Simulation summary

Task: estimate the DD-r²SCAN result for a N dopant on an O site in zircon-type ZrSiO4 (lowest-energy configuration for each charge state) (remark: not checked against measurements).
Answer: P_min (q = -1, EF at VBM), lowest principal value of the elastic dipole tensor Pij (P > 0 for expansion) 3.4 eV, middle of the three eigenvalues of the elastic dipole P, charge state q = -1, Fermi level pinned at the VBM, P > 0 for expansion 4.5 eV and maximum eigenvalue of the elastic dipole tensor Pij for q = -1 and EF = E_VBM (positive = expansive) 7.7 eV

Task: estimate the r²SCAN result for an interstitial H atom next to an O interstitial in quartz (silicon(IV) oxide) (P3221) (lowest-energy configuration for each charge state) (remark: the supercell may bias an open shell's anisotropy; not checked against measurements).
Answer: minimum principal component of the elastic dipole tensor for q = 0 (positive = expansive) 2.2 eV, intermediate eigenvalue of the elastic dipole tensor in charge state 0 (positive for lattice expansion) 4.8 eV and P1 in the 0 charge state (elastic dipole principal values ordered P1 ≥ P2 ≥ P3, positive for dilatation of the crystal) 6.1 eV

Task: estimate the HSE result for a Cr dopant on a B site in c-boron nitride (lowest-energy configuration for each charge state) (remark: not checked against measurements).
Answer: minimum principal component of the elastic dipole tensor for q = 0 (positive = expansive) 21.5 eV, intermediate eigenvalue of the elastic dipole tensor in charge state 0 (positive for lattice expansion) 22.7 eV and P1 in the 0 charge state (elastic dipole principal values ordered P1 ≥ P2 ≥ P3, positive for dilatation of the crystal) 34.1 eV

Task: estimate the r²SCAN result for a vacancy of O in hexagonal La2O3 (P-3m1) (in its lowest form at each charge) (remark: not checked against measurements).
Answer: P_min (q = +2, EF at VBM), lowest principal value of the elastic dipole tensor Pij (P > 0 for expansion) -0.5 eV, middle of the three eigenvalues of the elastic dipole P, charge state q = +2, Fermi level pinned at the VBM, P > 0 for expansion -0.5 eV and maximum eigenvalue of the elastic dipole tensor Pij for q = +2 and EF = E_VBM (positive = expansive) 4.3 eV

Task: estimate the RPBE result for a Co dopant on an Al site in L12 scandium trialuminide (Pm-3m) (remark: not checked against measurements).
Answer: P_min, lowest principal value of the elastic dipole tensor Pij (P > 0 for expansion) -4.1 eV, middle principal value of the elastic dipole tensor Pij (positive = expands the crystal) -2.8 eV and largest principal value of the elastic dipole tensor (positive for lattice expansion) -2.8 eV

Q: What does DD-r²SCAN give for an Os dopant on an Al site in wurtzite aluminium nitride (P63mc) (lowest-energy configuration for each charge state) (remark: not checked against measurements)?
A: The minimum principal component of the elastic dipole tensor for q = 0 (positive = expansive) is -0.2 eV, the intermediate eigenvalue of the elastic dipole tensor in charge state 0 (positive for lattice expansion) is 7.6 eV and the P1 in the 0 charge state (elastic dipole principal values ordered P1 ≥ P2 ≥ P3, positive for dilatation of the crystal) is 13.4 eV.

Task: estimate the DD-r²SCAN result for an O monovacancy in sinoite (disilicon dinitride oxide) (lowest-energy configuration for each charge state) (remark: the supercell may bias an open shell's anisotropy; not checked against measurements).
Answer: P_min (q = -1, EF at VBM), lowest principal value of the elastic dipole tensor Pij (P > 0 for expansion) -14.5 eV, middle of the three eigenvalues of the elastic dipole P, charge state q = -1, Fermi level pinned at the VBM, P > 0 for expansion -2.7 eV and maximum eigenvalue of the elastic dipole tensor Pij for q = -1 and EF = E_VBM (positive = expansive) -0.1 eV

Q: What does HSE give for a Si dopant on an In site next to a Ga monovacancy in CuAu-I ordered In0.5Ga0.5As (P-4m2) (ordered alloy, ground-state structure in each charge state) (remark: not checked against measurements)?
A: The P_min (q = -1, EF at VBM), lowest principal value of the elastic dipole tensor Pij (P > 0 for expansion) is -15.3 eV, the middle of the three eigenvalues of the elastic dipole P, charge state q = -1, Fermi level pinned at the VBM, P > 0 for expansion is -10.6 eV and the maximum eigenvalue of the elastic dipole tensor Pij for q = -1 and EF = E_VBM (positive = expansive) is -7.5 eV.